Simulation summary

[r2SCAN] BaTb2ZnO5 in Pnma: mean on site force constant (Ba) = 92 N/m, mean on site force constant (Tb) = 249 N/m, mean on site force constant (Zn) = 176 N/m, mean on site force constant (O) = 146 N/m
[r2SCAN] InPd₂Zr₂Sb in #122: mean on site force constant (Zr) = 156 N/m, mean on site force constant (Pd) = 149 N/m, mean on site force constant (In) = 135 N/m, mean on site force constant (Sb) = 151 N/m